Sr5Pd2Ag in Fmmm, neutral Sr vacancy (3-fold site), 32-atom cell, from the pure elements by r2SCAN meta-GGA → formation enthalpy 1.27 eV
Pd$_{2}$Pt$_{9}$Zn in No. 123, neutral missing Zn atom, supercell size: 48 atoms, reference: pure elements by SevenNet-l3i5 (machine-learned potential) → formation enthalpy 2.03 eV
AgIn$_{4}$Mg$_{5}$ in No. 123, neutral missing Ag atom, supercell size: 40 atoms, reference: pure elements by PET-OMAD-S (machine-learned potential) → formation enthalpy 0.85 eV
LaYOs4 in F-43m, neutral Y vacancy, 48-atom cell, from the pure elements by r2SCAN+SOC (remark: doubtful: it includes the strain energy of another functional's geometry) → formation enthalpy 4.02 eV
BaSrTe2 in R-3m, neutral Cu interstitial, 28-atom cell, from the pure elements by PET-OMat-S (machine-learned potential) → formation enthalpy 1.35 eV
AgHfPd$_{2}$ in No. 123, neutral H in an interstitial position, supercell size: 32 atoms, reference: pure elements by optB88-vdW (remark: doubtful: it includes the strain energy of another functional's geometry) → formation enthalpy 0.51 eV
LiO$_{3}$Ru in No. 12, neutral Ru-on-Li antisite defect, supercell size: 30 atoms, reference: pure elements by HSE06 hybrid DFT (remark: doubtful: it includes the strain energy of another functional's geometry) → formation enthalpy 1.34 eV
Ca2RhPdSn4 in Amm2, neutral Ca-on-Rh antisite, 32-atom cell, from the pure elements by DFT (PBEsol) → formation enthalpy 2.09 eV
AsNb$_{5}$P$_{5}$Ta in No. 1, neutral interstitial P, supercell size: 48 atoms, reference: pure elements by vdW-DF-cx (remark: doubtful: it includes the strain energy of another functional's geometry) → formation enthalpy 2.85 eV
double perovskite Ba$_{2}$CdO$_{6}$W, neutral missing Ba atom, supercell size: 30 atoms, reference: pure elements by DFT (PBEsol) → formation enthalpy 8.85 eV
Ca$_{2}$MgPt$_{4}$Sn$_{3}$ in No. 115, neutral Sn-on-Ca antisite defect, supercell size: 30 atoms, reference: pure elements by DFT (PBEsol) → formation enthalpy 2.25 eV
Al$_{2}$In$_{5}$N$_{2}$P$_{5}$ in No. 44, neutral H in an interstitial position, supercell size: 28 atoms, reference: pure elements by DFT (PBEsol) → formation enthalpy 1.33 eV